Simulation summary

N2O adsorbed on Ru(0001) precovered with 1.3 hfac per nm², 1.59 nm² cell, hfac: hexafluoroacetylacetonate; rev-vdW-DF2 (remark: this method missed its lab check on clean surfaces; an adsorbed state may be short-lived; the clean surface's cell may differ in width); weakening of adsorption relative to the clean surface (positive if weaker) 0.05 eV
Zn-precovered Mo(110) (14.3 Zn per nm²) with adsorbed MoBr4, surface cell area 1.12 nm²; optB88-vdW//rev-vdW-DF2 (remark: the same calculation in rev-vdW-DF2 missed its lab check on clean surfaces; an adsorbed state may be short-lived; it may split as it lands); weakening of adsorption relative to the clean surface (positive if weaker) 3.74 eV